near-interface Si dangling bond with three C back-bonds at nitrided SiO2 on polar-face 4H-SiC, 0.7 Å into the 4H-SiC from interface 1, the Si face, (0001), of 4H-SiC against nitrided SiO2, total charge -1, reaction: Si-H → bare Si + H in a nearby bond / r2SCAN meta-GGA (remark: one path at one site in one model; more than one step, with one saddle converged; the same calculation in HSE06 missed its lab check) / energy of the transition state relative to the neutral passivated site alone and an electron at the conduction edge of 4H-SiC 4.37 eV